Calculated properties

- AgCu3Co4O12 [Im-3]: r2SCAN+U interband ε2 (3 eV) 9.7, interband ε2 (5 eV) 5.7
- orthorhombic Cu5As2 [Ibam, #72]: r2SCAN interband ε2 (0.5 eV) 31, interband ε2 (0.75 eV) 23, interband ε2 (1 eV) 20, interband ε2 (1.25 eV) 19, interband ε2 (1.5 eV) 16, interband ε2 (2 eV) 16
- Ta5Ni [C2/m]: r2SCAN interband ε2 (0.5 eV) 98, interband ε2 (0.75 eV) 68, interband ε2 (1 eV) 53, interband ε2 (1.25 eV) 43, interband ε2 (1.5 eV) 38, interband ε2 (2 eV) 27
- CoNiIr [Imm2]: r2SCAN interband ε2 (0.5 eV) 100, interband ε2 (0.75 eV) 85, interband ε2 (1 eV) 63, interband ε2 (1.25 eV) 49, interband ε2 (1.5 eV) 40, interband ε2 (2 eV) 29
- tetragonal Pd9AgBi2 [P4/mmm, #123]: r2SCAN interband ε2 (3 eV) 12, interband ε2 (5 eV) 5.9
- tetragonal La2ScRh4Si3 [P-4m2, #115]: r2SCAN interband ε2 (0.5 eV) 47, interband ε2 (0.75 eV) 38, interband ε2 (1 eV) 30, interband ε2 (1.25 eV) 25, interband ε2 (1.5 eV) 16, interband ε2 (2 eV) 16
- cubic Fe2CrGe [F-43m, #216]: r2SCAN interband ε2 (3 eV) 20, interband ε2 (5 eV) 8.8
- tetragonal MgRuSi [I4mm, #107]: r2SCAN interband ε2 (0.5 eV) 0.00, interband ε2 (0.75 eV) 0.06, interband ε2 (1 eV) 2.7, interband ε2 (1.25 eV) 7.8, interband ε2 (1.5 eV) 16, interband ε2 (2 eV) 21
- orthorhombic CaIn5 [Immm, #71]: r2SCAN interband ε2 (0.5 eV) 129, interband ε2 (0.75 eV) 95, interband ε2 (1 eV) 83, interband ε2 (1.25 eV) 57, interband ε2 (1.5 eV) 39, interband ε2 (2 eV) 17
- tetragonal Pd2Si [P4/nmm, #129]: r2SCAN interband ε2 (3 eV) 12, interband ε2 (5 eV) 7.2
- orthorhombic Y2RhAs [Amm2, #38]: r2SCAN interband ε2 (3 eV) 14, interband ε2 (5 eV) 9.8
- tetragonal SrCuAuSi2 [I-4m2, #119]: r2SCAN interband ε2 (3 eV) 13, interband ε2 (5 eV) 5.9
- tetragonal Sr2In5Ga3 [P-4m2, #115]: r2SCAN interband ε2 (3 eV) 18, interband ε2 (5 eV) 3.8
- tetragonal Ca2TaIr4Ga3 [P-4m2, #115]: r2SCAN interband ε2 (0.5 eV) 35, interband ε2 (0.75 eV) 31, interband ε2 (1 eV) 27, interband ε2 (1.25 eV) 30, interband ε2 (1.5 eV) 27, interband ε2 (2 eV) 20
- cubic MgIrPtAl [F-43m, #216]: r2SCAN interband ε2 (3 eV) 10, interband ε2 (5 eV) 5.4
- orthorhombic LaPtZn2 [Cmcm, #63]: r2SCAN interband ε2 (3 eV) 12, interband ε2 (5 eV) 6.5
- tetragonal Cu2AsO4 [I4_1/amd, #141]: r2SCAN+U interband ε2 (3 eV) 1.2, interband ε2 (5 eV) 2.9
- tetragonal Zr2Cu2GeSiAs2 [P-4m2, #115]: r2SCAN interband ε2 (3 eV) 15, interband ε2 (5 eV) 12
- hexagonal CsTi3Bi5 [P6/mmm, #191]: r2SCAN+rVV10 interband ε2 (3 eV) 10, interband ε2 (5 eV) 8.2
- tetragonal PrAu2Si2 [I4/mmm, #139]: r2SCAN interband ε2 (3 eV) 18, interband ε2 (5 eV) 6.6
- tetragonal BaSr2Zn3 [P4/mmm, #123]: r2SCAN interband ε2 (3 eV) 3.5, interband ε2 (5 eV) 3.6
- orthorhombic LaIn2Sb2 [Cmcm, #63]: r2SCAN+rVV10 interband ε2 (3 eV) 17, interband ε2 (5 eV) 6.1
- cubic Pd12CuB4 [Im-3, #204]: r2SCAN interband ε2 (0.5 eV) 64, interband ε2 (0.75 eV) 37, interband ε2 (1 eV) 22, interband ε2 (1.25 eV) 21, interband ε2 (1.5 eV) 24, interband ε2 (2 eV) 20
- orthorhombic CaPd2Au10 [Fmmm, #69]: r2SCAN interband ε2 (0.5 eV) 47, interband ε2 (0.75 eV) 41, interband ε2 (1 eV) 44, interband ε2 (1.25 eV) 24, interband ε2 (1.5 eV) 18, interband ε2 (2 eV) 14